{"formula": "the reaction HCl* → Cl* + H* on Mo(321)", "xc": "r²SCAN+rVV10//rev-vdW-DF2", "remark": "the same calculation in rev-vdW-DF2 missed its lab check; no saddle, as the path falls straight to the products; the top lies below the separated reactants or products", "activation energy along the proposed path, from the adsorbed reactant [eV]": -0.02, "E_max of the proposed path vs. gas-phase reactant [eV]": -0.54}
{"formula": "reaction O2* → 2 O* on Ru(0001) precovered with 2.9 tmm per nm²", "case": "1.02 nm² cell, tmm: trimethylenemethane", "xc": "r²SCAN+rVV10//rev-vdW-DF2", "remark": "the same calculation in rev-vdW-DF2 missed its lab check on clean surfaces' barriers; an adsorbed state may be short-lived; no saddle, as the path falls straight to the products; the top lies below the separated reactants or products", "activation energy along the proposed path, from the adsorbed reactant [eV]": -0.10}